crystal; symmetry; theory; vt (polycrystal) [km/s]; θD from the mean sound velocity [K]
ordered BaSe₀.₅S₁.₅; #1; PET-MAD-S 1.6 (machine-learned potential); 1.799; 191.6